compound	symmetry	functional	result
HfU2K2S6	#12	r2SCAN+rVV10	mean Bader basin volume (K) 21.7 Å³; mean Bader basin volume (U) 21.0 Å³; mean Bader basin volume (Hf) 12.8 Å³; mean Bader basin volume (S) 32.4 Å³
BiLaBa2O6	#148	r2SCAN	mean Bader basin volume (Ba) 24.4 Å³; mean Bader basin volume (La) 17.8 Å³; mean Bader basin volume (Bi) 12.4 Å³; mean Bader basin volume (O) 15.3 Å³
Al8NiZr2	#123	r2SCAN	mean Bader basin volume (Zr) 16.3 Å³; mean Bader basin volume (Ni) 28.6 Å³; mean Bader basin volume (Al) 15.0 Å³
K6PbO5	I4mm	r2SCAN	mean Bader basin volume (K) 19.1 Å³; mean Bader basin volume (Pb) 17.8 Å³; mean Bader basin volume (O) 18.2 Å³
C3H7NO2	#19	r2SCAN+rVV10	mean Bader basin volume (C) 7.5 Å³; mean Bader basin volume (H) 4.9 Å³; mean Bader basin volume (O) 17.7 Å³; mean Bader basin volume (N) 10.5 Å³
Pu2LiRb3Se6	#12	r2SCAN+rVV10	mean Bader basin volume (Rb) 28.5 Å³; mean Bader basin volume (Li) 4.4 Å³; mean Bader basin volume (Pu) 20.4 Å³; mean Bader basin volume (Se) 38.8 Å³
Ni7Sc4Ge6	#229	r2SCAN	mean Bader basin volume (Sc) 10.4 Å³; mean Bader basin volume (Ni) 13.8 Å³; mean Bader basin volume (Ge) 17.6 Å³
SnZnIr2	#139	r2SCAN	mean Bader basin volume (Ir) 18.7 Å³; mean Bader basin volume (Zn) 10.2 Å³; mean Bader basin volume (Sn) 13.5 Å³
C17H12BrClN2O	#2	r2SCAN+rVV10	mean Bader basin volume (C) 10.2 Å³; mean Bader basin volume (H) 6.6 Å³; mean Bader basin volume (O) 18.4 Å³; mean Bader basin volume (N) 12.9 Å³; mean Bader basin volume (Br) 37.1 Å³; mean Bader basin volume (Cl) 29.4 Å³
Pd6Ba2BAs	#166	r2SCAN	mean Bader basin volume (Ba) 24.2 Å³; mean Bader basin volume (Pd) 19.8 Å³; mean Bader basin volume (B) 7.0 Å³; mean Bader basin volume (As) 21.2 Å³
Mn2Pd9As	P4/mmm	r2SCAN	mean Bader basin volume (Mn) 10.9 Å³; mean Bader basin volume (Pd) 15.8 Å³; mean Bader basin volume (As) 15.1 Å³
K7O2I2Cl	I4/mmm	r2SCAN+rVV10	mean Bader basin volume (K) 22.3 Å³; mean Bader basin volume (O) 20.5 Å³; mean Bader basin volume (I) 61.1 Å³; mean Bader basin volume (Cl) 43.6 Å³